Simulation summary

| Compound | System | Functional | Remark | Result |
|---|---|---|---|---|
| amorphous SiO2 surface with an OH density of 4.1 nm⁻² | reaction [C6H4N3]* + Ru(EtCp)2 → EtCp* + [C6H4N3]Ru(EtCp) (Ru(EtCp)2 = bis(ethylcyclopentadienyl)ruthenium) at a full inhibitor layer of benzotriazole (bound by benzotriazole + OH* → C6H4N3* + H2O; 2.1 per nm²), supercell area 1.45 nm², p_gas = 10 Pa | transition-state theory on optB88-vdW//r2SCAN+rVV10 | not checked against measurements; a higher saddle may lie on the way; from a constrained structure, not a true saddle; one patch of a glass that a learned potential made; the slab has a lower form; with estimated vibrations | log10 of net reaction events per site per second at 150 °C, disregarding competing reactions -41.1; log10 of net reaction events per site per second at 250 °C, disregarding competing reactions -33.4; log10 of net reaction events per site per second at 350 °C, disregarding competing reactions -28.5 |
| clean tungsten (110) surface | reaction HfCp(NMe2)3 → C11H22HfN3* + H* (by C-H scission; HfCp(NMe2)3 = (cyclopentadienyl)tris(dimethylamido)hafnium) at a full inhibitor layer of trimethoxy(propyl)silane (bound by Si(nPr)(OMe)3 → SiC5H13O2* + CH2O* + ½ H2; 2.0 per nm²), less one molecule per cell,, supercell area 1.48 nm², p_gas = 10 Pa | transition-state theory on rev-vdW-DF2//r2SCAN+rVV10 | not checked against measurements; assumes that the H is carried off; the reference layer relaxed to a lower form; with estimated vibrations | log10 of net reaction events per site per second at 150 °C, disregarding competing reactions 4.1; log10 of net reaction events per site per second at 250 °C, disregarding competing reactions 3.4; log10 of net reaction events per site per second at 350 °C, disregarding competing reactions 1.8 |
| clean ruthenium (0001) surface | reaction [C2H3O2]* + HfCp(NMe2)3 → NMe2* + [C2H3O2]Hf(C5H5)(NMe2)2* (HfCp(NMe2)3 = (cyclopentadienyl)tris(dimethylamido)hafnium) at a full inhibitor layer of acetic acid (bound by AcOH → C2H3O2* + ½ H2; 7.6 per nm²), less one molecule per cell,, supercell area 1.57 nm², p_gas = 10 Pa | transition-state theory on r2SCAN+rVV10 | not checked against measurements; from a constrained structure, not a true saddle; the final products' energy is unknown; with estimated vibrations | log10 of net reaction events per site per second at 150 °C, disregarding competing reactions -43.4; log10 of net reaction events per site per second at 250 °C, disregarding competing reactions -36.4; log10 of net reaction events per site per second at 350 °C, disregarding competing reactions -31.7 |
| amorphous Si3N4 with 4.3 NH2 and 4.3 NH per 100 Å² of surface | reaction RuO4 → RuO4* (in which the surface's Si-N bond parts) at a full inhibitor layer of 2,2,6,6-tetramethyl-3,5-heptanedione (enol) (bound by Hthd + NH2* → C11H19O2* + NH3; 1.7 per nm²), less one molecule per cell,, supercell area 1.16 nm², p_gas = 10 Pa | transition-state theory on HSE06-D3(BJ)//r2SCAN+rVV10 | not checked against measurements; from a constrained structure, not a true saddle; its edge-sharing tetrahedra may be unusually reactive; one patch of a glass that a learned potential made; the final products' energy is unknown; the reference layer relaxed to a lower form; the slab has a lower form; with estimated vibrations | log10 of net reaction events per site per second at 150 °C, disregarding competing reactions -38.9; log10 of net reaction events per site per second at 250 °C, disregarding competing reactions -31.3; log10 of net reaction events per site per second at 350 °C, disregarding competing reactions -26.1 |
| amorphous Al2O3 surface with an OH density of 7.2 nm⁻² | reaction [C4H9O3P]H* + MoO2Cl2 → [C4H9O3P]MoOCl2(OH)* at a full inhibitor layer of butylphosphonic acid (bound by BuPO3H2 + OH* → PC4H10O3* + H2O; 5.4 per nm²), supercell area 1.11 nm², p_gas = 10 Pa | transition-state theory on rev-vdW-DF2//r2SCAN+rVV10 | not checked against measurements; an unconfirmed saddle; one patch of a glass that a learned potential made; the product can fall back, so it assumes a further step that takes 1 s; the reference layer relaxed to a lower form; the slab has a lower form; with estimated vibrations | log10 of net reaction events per site per second at 250 °C, disregarding competing reactions -15.7; log10 of net reaction events per site per second at 400 °C, disregarding competing reactions -15.2; log10 of net reaction events per site per second at 550 °C, disregarding competing reactions -14.8 |
| amorphous HfO2 with 6.7 OH per nm² | reaction O-H* + RuCpEt(CO)2 → O-RuEt(CO)2* + CpH (RuCpEt(CO)2 = dicarbonyl(cyclopentadienyl)(ethyl)ruthenium), 1.19 nm² cell, gas at 10 Pa | transition-state theory on r2SCAN+rVV10 | this method missed its lab check on sticking probabilities; a higher saddle may lie on the way; one patch of a glass that a learned potential made | log10 of net reaction events per site per second at 150 °C, disregarding competing reactions -5.2; log10 of net reaction events per site per second at 250 °C, disregarding competing reactions -4.6; log10 of net reaction events per site per second at 350 °C, disregarding competing reactions -4.2; log10 of net reaction events per site per second at 450 °C, disregarding competing reactions -3.8 |